Q: What does r2SCAN+D4 give for Li₃Al₂GaO₆(010) surface (#12) (12.8 Å thick film)?
A: The EA is 2.06 eV.

Task: estimate the PBEsol result for ordered ZnSe₀.₈Te₀.₂(100) surface (#119) (4.1 Å thick film).
Answer: EA 3.35 eV

Q: What does r2SCAN give for the (11-20) surface of ScGaN2 (P3m1) (10.1 Å film)?
A: The EA is 2.20 eV.

Q: What does r2SCAN give for In₂AlP₂As(100) surface (#44) (8.3 Å thick film) (remark: doubtful: the k-points may have missed a band edge, or a crossing of bands)?
A: The EA is 3.83 eV.

Task: estimate the PBE+D3(BJ) result for an ultrathin sheet of InSbSTe₂ (#160) (layer count 1) (remark: doubtful).
Answer: EA 5.24 eV

Q: What does PBEsol give for A-type La₂O₃(001) surface (6.0 Å thick film)?
A: The EA is 1.72 eV.
Experiment gives La2O3 (P-3m1) an electron affinity of 1.9 eV.

Q: What does PBEsol+D3(BJ) give for the (11-20) surface of B2AsSb (P3m1) (3.6 Å film)?
A: The EA is 4.21 eV.

Task: estimate the HSE06@PBE result for the (110) surface of Pb2SeTe (P4mm) (6.3 Å film).
Answer: EA 3.23 eV